r2SCAN run on ZnInPSe (R3m) finished: total magnetic moment per atom = 0.0 μB per atom
r2SCAN+U run on AlCrW2O8 (Cm) finished: total magnetic moment per atom = 0.0 μB per atom